OH-covered amorphous SiO₂ (4.1 nm⁻²), etch step (*O)SiF3 + HF(g) + NH3(g) → *OH + NH3(g) + SiF4(g) (HF breaking the last Si-O back bond, with NH3 as the proton's relay; once the site has reacted with 2 HF), site with one Si atom initially bonded to three F (1.57, 1.57, 1.57 Å) and one O (1.59 Å), 1.45 nm² surface cell / ωB97M-V//r2SCAN+rVV10 (remark: r2SCAN+rVV10 missed its lab check on barriers; a higher saddle may lie on the way; a lower path may exist; one patch of a glass that a learned potential made; one site of one small amorphous model; the saddle covers only a later part of the step; the saddle covers only part of the step; the saddle may be that of another motion; the surface is metastable, as it has a lower form) / reverse barrier (from the adsorbed products) 0.15 eV
Si₀.₇₅Ge₀.₂₅(110)/SiO₂ interface with Si₀.₇₅Ge₀.₂₅ pseudomorphically strained to Si, Si dangling bond (backed by three Si, a centre of the Pb family) with added Cl near the interface, located in Si₀.₇₅Ge₀.₂₅, interface 1 at a distance of 1.0 Å / hybrid DFT (HSE06) (remark: one site in one model; the site was built around H, so may be tight; a lower structure may be missing; not checked against measurements) / binding energy (positive if bound) relative to a free Cl atom (charge 0 before and after) 3.72 eV / binding energy (positive if bound) relative to a free Cl atom (Fermi level at the VBM of Si0.75Ge0.25) 3.72 eV / binding energy (positive if bound) relative to a free Cl atom (Fermi level at mid-gap of Si0.75Ge0.25) 3.72 eV / binding energy (positive if bound) relative to a free Cl atom (Fermi level at the CBM of Si0.75Ge0.25) 3.47 eV
an α-In2Se3-type monolayer of AlGaSeTe2 (Te-Al-Se-Ga-Te from the bottom), the polar form is the one with its fourfold metal below, in the reversed form with its fourfold metal above, on the polar form's lattice / r2SCAN+rVV10 (remark: not checked against measurements; the polar form is unstable) / electrostatic potential step (vacuum above minus below) 1.453 V
Si, substitutional antimony atom paired with a substitutional gold atom, charge +1, spin 1/2, about Cs symmetry, nucleus: Si with 4 Si at 2.35 to 2.37 Å, 7.81 Å from the atom with the most spin, mean of 2 alike / hybrid DFT (HSE06) (remark: the ground state is unsure) / net spin on the atom (in its Voronoi cell) 0.017 electrons / net s spin on the atom (in its PAW sphere) 0.001 electrons / net p spin on the atom (in its PAW sphere) 0.007 electrons / net d spin on the atom (in its PAW sphere) 0.001 electrons
amorphous phase of ZrSiO₄, reaction Si-O + NH3 → Si-NH2 + H-O of one molecule with one Si-O bond, reaction at Si in 4-fold O coordination, cleaving a representative 1.64 Å bond to O that is linked to 1 Si and 2 Zr at 113° and 132° to the cleaved bond / transition-state theory on r2SCAN+rVV10 (remark: not checked against measurements; a learned potential made the glass; other bonds change too; may be several orders of magnitude too high; the search is unsure in glasses with a metal; includes the molecule's move from another atom, where it may react more easily; rough, as the saddle's unstable mode wasn't resolved; no tunnelling or back reaction) / log10 of the rate constant in s⁻¹ (once the molecule is beside the bond, 25 °C) -41.2
O site occupied by F in a stack of amorphous SiO₂ between two TaN(001) contacts with an extra 4.0 O per nm², interface 1, a-SiO₂ side, 9.2 Å from the electrode's surface plane, site bonded to 2 Si, 8.0×10¹³ /cm² / hybrid DFT (HSE06) (remark: one site in one model) / charge state at the electrode's Fermi level 1 e / number of Bader electrons that the electrode gains from the defect 0.43 / length of the F atom's shortest bond, to Si 1.710 Å / Bader charge of the F atom -0.90 e
yttrium-doped HfO₂ in the polar Pca2_1 phase, Y on 6.25% of cation sites with compensating V_O on 1.56% of O sites, polar-phase (001) in-plane lattice, ε_∥ = 0%, this phase in its lowest-energy epitaxial orientation, single quasirandom Hf₃₀Y₂O₆₃ supercell / DFT (LDA) (remark: not checked against measurements) / shortest edge of the pseudocubic cell 4.993 Å / middle edge of the pseudocubic cell 5.026 Å / longest edge of the pseudocubic cell 5.194 Å
aqueous-phase breaking of the Si–O bond in SiF-O by HF at a corner of the triangular prism Si₆O₉, on the edge linking its two triangles, the remaining corners H-terminated, as a cluster model of SiO₂, 3 extra explicit H2O, [etchant] = 1 M, associative pathway / ωB97M-V/SMD//B3LYP-D4 (remark: this method missed its lab check) / Gibbs energy of the reactant complex relative to the separated reactants (25 °C) 26.7 kJ/mol / Gibbs energy of the first transition state relative to the separated reactants (Si-F forms and H transfer, 25 °C) 46.2 kJ/mol / Gibbs energy of the first intermediate relative to the separated reactants (adduct, 25 °C) 29.5 kJ/mol / Gibbs energy of the second transition state relative to the separated reactants (Si-O forms, 25 °C) 50.1 kJ/mol / Gibbs energy of the second intermediate relative to the separated reactants (adduct, 25 °C) 47.0 kJ/mol / Gibbs energy of the third intermediate relative to the separated reactants (adduct, 25 °C) 36.7 kJ/mol
bare tetragonal SrTiO3(001), SrO-ended, ordered monolayer of the sulfonic acid C18H38O3S (R-SO3H → RSO3* + H*, R = octadecyl, H* on a surface anion), 4.95 molecules/nm², 3 per cell / r2SCAN+rVV10 on rev-vdW-DF2 geometries (remark: not checked against measurements) / reaction energy per molecule (from the uncoated surface and the gas, negative if favourable) -4.21 eV
the reaction RhH(CO)4* → Rh(CO)4* + H* on Rh(111) precovered with 6.0 CO per nm², 1.01 nm² cell / harmonic transition-state theory on optB88-vdW//rev-vdW-DF2 (remark: the same calculation in rev-vdW-DF2 missed its lab check on clean surfaces' barriers; a ligand is bound by another atom than usual; an adsorbed state may be short-lived; it may split as it lands; the layer rearranges into a higher form than its reference, and a lower one may exist) / log10 of the forward rate constant in s⁻¹ (200 °C) 10.9 / log10 of the forward rate constant in s⁻¹ (300 °C) 11.3 / log10 of the forward rate constant in s⁻¹ (400 °C) 11.6
gas-phase reaction of Rh(C₂H₄)₂(acac) with PH₃ to give RhH(C₂H₄)₂(acac)(PH₂), acac: acetylacetonate / ωB97M-V//ωB97X-D3(BJ) (remark: this method missed its lab check on activation energies) / activation enthalpy at 298 K (from separated reactants, singlet path) 55.6 kJ/mol
reaction Ru(C6H6)(chd)* → Ru(cyclo[CCHCHCHCHCH])(chd)* + H* on Ru(10-15) precovered with 5.9 O per nm², 1.69 nm² cell, chd: 1,3-cyclohexadiene / RPBE//rev-vdW-DF2 (remark: the layer rearranges into a higher form than its reference, and a lower one may exist; an adsorbate's ring lies on the surface, and has nearly left its metal; the search may have missed a lower arrangement of the layer) / activation barrier from the adsorbed reactant 0.58 eV
MgAl2O4 spinel (Fd-3m), Li on Al's site / DD-RSH-CAM / distance from the Li atom to its nearest neighbour, O (charge +2) 1.76 Å / displacement of the Li atom from the lattice site (charge +2) 0.48 Å / distance from the Li atom to its nearest neighbour, O (charge +1) 1.88 Å / displacement of the Li atom from the lattice site (charge +1) 0.38 Å / distance from the Li atom to its nearest neighbour, O (charge 0) 1.87 Å / displacement of the Li atom from the lattice site (charge 0) 0.38 Å
diamond-cubic Ge (Fd-3m), In on Ge's site next to interstitial H, at the measured lattice, charge 0, atom: Ge with 3 Ge at 2.42 to 2.44 Å and 1 In at 2.52 Å, 2.5 Å from the defect / HSE06 ΔSCF on r2SCAN geometries (remark: such values missed their lab check; one k-point can split like atoms by about 0.3 eV) / core-level Ge 2p binding-energy shift (relative to the perfect crystal) -0.33 eV
In-Ga-Zn oxide (amorphous, 2:1:3 metal atomic ratio), O atom (bonded to 1 In, 1 Ga and 1 Zn; 3.00 Å from the defect) at an O vacancy holding one H (charge -1; as H on metal; the missing O was bonded to 2 In and 2 Zn; nearest metals In at 1.4 Å, In at 2.3 Å, Zn at 2.4 Å, Zn at 3.1 Å and Zn at 3.1 Å) / LAK on r2SCAN geometries (remark: such values missed their lab check; a learned potential made the glass; it may ionize in a larger cell; metals trap two of the electrons, and in HSE06 such forms are almost never as stable as charge +1) / quadrupole coupling C_Q of ¹⁷O 4.49 MHz
orthorhombic ZrSi (No. 63), one excess Zr atom, having replaced one Si by kick-out, that Si pushed off its site / r2SCAN + dilute-defect thermodynamics (remark: not checked against measurements; may not be converged with the cell's size) / effective formation energy at low temperature (stoichiometric crystal) 8.22 eV